Calculated properties

formula & space group & theory & result \\
\hline
MgCd$_{2}$ZnO$_{4}$ & #38 & DFT (r2SCAN) & lattice constant a 3.365 Å; lattice parameter b 6.718 Å; c 9.821 Å; density 5.662 g/cc; mean nearest-neighbor separation 2.033 Å \\
SrNiTeO6 & P312 & DFT (r2SCAN) & lattice constant a 5.012 Å; c 5.458 Å; density 5.173 g/cc; mean nearest-neighbor separation 1.951 Å; distance from strontium to the closest atom in its first coordination shell 2.517 Å; longest Sr bond length in the first coordination shell 2.517 Å \\